Calculated properties

formula	space group	case	theory	remark	electron affinity [eV]
In6TeS5	-	sheet	DFT (PBE)	doubtful	4.39
La2AgCuSi2	P-6m2	(11-20) surface, 4.2 Å film	DFT (PBEsol)	-	3.38
Rb2ClBr	P4/mmm	(110) surface, 14.5 Å film	PBE0@PBE	-	0.92
TlAlPAs (010)	Pm, monoclinic	14.6 Å thick film	DFT (PBE)	-	4.36